1. trigonal AuAg (#164), (0001) surface plane, 9.5 Å film: OFR2 (remark: doubtful) work function 4.93 eV
2. Hf₂Ni₄ZnIn, (101̄0) slab, about 7 Å thick, with Co for the outermost Ni: DFT-HSE06 work function 4.19 eV
3. monoclinic Ru₂CuAl₆ (#12), (100) surface plane, 4.2 Å film: DFT-r2SCAN work function 3.62 eV
4. HfZrMo, (100) slab, about 8 Å thick, with Sc for the outermost Zr: DFT-PBEsol work function 3.25 eV
5. orthorhombic Pd₆Al₅ (#71), (001) surface plane, 12.9 Å film: r2SCAN+rVV10+SOC work function 4.89 eV
6. trigonal Pt₃Bi₄Te₂ (#157), (101̄0) surface plane, 12.2 Å film: HISS work function 4.90 eV
7. orthorhombic AgSn₅ (#65), (100) surface plane, 10.0 Å film: DFT-r2SCAN (remark: doubtful) work function 4.22 eV
8. monoclinic Ag₂Zn₈Ga (#12), (100) surface plane, 20.1 Å film: N12 work function 3.88 eV